Computed values

trirutile Ta2VO6, substitutional zirconium impurity at the tantalum site, substituted fraction x = 1/8 by DFT-PBEsol (remark: not the ground state) → calculated HOMO-LUMO gap 0.000 eV
In2AlN3(10-10) surface (P-3m1), 13.6 Å slab by r2SCAN+D3(BJ) → specific surface energy 2.55 J/m²
Ta3Nb3S8 (Pm) by DFT (r2SCAN) → volumetric mass density 6.618 g cm⁻³, nearest-neighbor distance averaged over all atoms 2.476 Å, lattice parameter along the a axis 9.628 Å, unit-cell edge length b 3.369 Å, c-axis lattice parameter 9.629 Å, cell angle beta (conventional cell) 120.0 degrees
titanium(II) oxide (P-62m), substitutional lanthanum impurity at the titanium site (6-fold site), substituted fraction x = 1/18 by DFT-PBEsol → lattice parameter along the a axis 5.025 Å, c-axis lattice parameter 2.902 Å, average bond length at the dopant site (6 nearest neighbors) 2.316 Å, volume change per atom 5.095 %
ZrCoGe (Pnma) by r2SCAN+rVV10 → average DOS within approximately ±0.4 eV of the Fermi level 0.664 states/eV per atom
L12 titanium trialuminide, substitutional iridium impurity at the titanium site, with 25% iridium by PBEsol+DMFT → max. long-lived d moment (PM state) 0.215 μB, instantaneous d-shell moment (maximum over sites) 1.685 μB
Mg5RhCu4 (P4/mmm), neutral magnesium antisite on the copper site (14-fold site), relative to the pure elements, supercell of 40 atoms by hybrid DFT (HSE06) (remark: doubtful: it includes the strain energy of another functional's geometry) → E_form 0.59 eV
MoPt2-type WPt2 by MS-PBEl → average DOS within approximately ±0.4 eV of the Fermi level 0.510 states/eV per atom
HfTa2TiSe8 (Cm) by rVV10 → ΔEf -0.94 eV per atom
Zr3O(10-10) surface (R-3c), 8.1 Å slab by SevenNet-0 (machine-learned potential) → specific surface energy 1.56 J/m²
thallous triiodide(010) surface (Pnma), 12.4 Å slab by hybrid DFT (HSE06) → calculated Eg 2.60 eV
Hf4InGaN2 (P-6m2) by r2SCAN+SOC → calculated Eg 0.00 eV
Mo4SSeTe6 (Cm) by GW (G0W0 from PBEsol) → calculated largest spacing between adjacent energy levels near the Fermi level 0.767 eV, calculated HOMO-LUMO gap 0.767 eV
Mg3Rh2NiIn3 (P-62m), neutral nickel antisite on the rhodium site, 27-atom supercell by hybrid DFT (HSE06) → average DOS within approximately ±0.4 eV of the Fermi level 0.366 states/eV per atom
La2ScTe2S2 (I4/mmm) by DFT-PBEsol → bulk modulus 68 GPa
Sr2SbSnAs (P-1) by HISS → calculated largest spacing between adjacent energy levels near the Fermi level 0.891 eV, calculated HOMO-LUMO gap 0.891 eV
PtCuAl6 (P4/mmm), substitutional indium impurity at the aluminum site (site 1 of 3), substituted fraction x = 1/24 by MACE-MPA-0 (machine-learned potential) → substitution energy 0.67 eV
Na5WNO4 (Cmc2_1), substitutional silicon impurity at the nitrogen site, substituted fraction x = 1/4 by DFT (r2SCAN) → total magnetization of the cell 1 μB, largest on-site spin moment 0.283 μB
MnFe7 (I4/mmm), (100) surface, 7.9 Å film by hybrid DFT (HSE06) → calculated Eg 0.00 eV
NbRh (P21/m), (001) surface, 9.7 Å film by DFT (r2SCAN) → WF 4.06 eV
CaNiSi2(11-20) surface (P6_3/mmc), 3.8 Å slab by DFT (r2SCAN) → nearest-neighbor distance averaged over all atoms 2.475 Å, film thickness measured between the outermost atomic centers 1.993 Å, shortest interatomic contact 2.270 Å
NdZnAsO (P4/nmm) by PBEsol+SOC → magnetization M 0.74 μB per atom
Ir4YBiO12 (C2/m) by MACE-MPA-0 (machine-learned potential) → bulk modulus 123 GPa
Li3Au8 (C2/m) by DFT (r2SCAN) → ΔEf -0.38 eV per atom
AgCu2SbTe4 (I-42m), substitutional iodine impurity at the tellurium site, substituted fraction x = 1/20 by hybrid DFT (HSE06) → average DOS within approximately ±0.4 eV of the Fermi level 0.183 states/eV per atom
1T-platinum(IV) selenide (P-3m1), substitutional bismuth impurity at the platinum site, substituted fraction x = 1/9 by rVV10 (remark: doubtful: it relaxed to a cell whose proportions differ from the given one's by over 8%) → average DOS within approximately ±0.4 eV of the Fermi level 0.324 states/eV per atom
Pt2Cu(100) surface (Pnma), 7.6 Å slab by hybrid DFT (HSE06) → average DOS within approximately ±0.2 eV of the Fermi level 0.558 states/eV per atom
nickel monosilicide(110) surface (Pmmn), 8.8 Å slab by DFT (r2SCAN) → nearest-neighbor distance averaged over all atoms 2.299 Å, film thickness measured between the outermost atomic centers 6.681 Å, shortest interatomic contact 2.278 Å
IrPdSi2 (P21/m), (010) surface, 5.3 Å film by DFT (LDA) → WF 5.11 eV
InCoTiS3 (P2_1/m), neutral cobalt monovacancy, relative to the pure elements, supercell of 36 atoms by hybrid DFT (HSE06) (remark: doubtful: it includes the strain energy of another functional's geometry) → E_form 0.79 eV
Mg2RhNiSb2(010) surface (Ibam), 6.2 Å slab by DFT-PBEsol → WF 3.93 eV
Nb5V (C2/m) by TM → calculated Eg 0.00 eV